At the rVV10 level, carbon diselenide (Cmce) (at p = 4.5 GPa) (remark: without LO-TO splitting) shows a highest-frequency Γ mode without LO–TO splitting of 1228 cm⁻¹. At the DFT (LDA) level, Pb2Cr (P6_222) (remark: not the ground state) shows an average DOS within approximately ±0.2 eV of the Fermi level of 0.614 states/eV per atom, a spin polarisation near the Fermi level of 1.29 % and a maximum local spin moment of 4.041 Bohr magnetons.